Computed values

With PBEsol, we obtain for CdZnGe2O6 (space group R3) a mean atomic volume of 10.6 Å^3/atom.

Calculations on zinc-blende GaAs (space group F4̄3m) with GW (G0W0 from PBE) yield a computed electronic band gap of 1.32 eV. Experimentally, GaAs (F-43m) has a band gap of 1.43 eV (sphalerite, at Γ).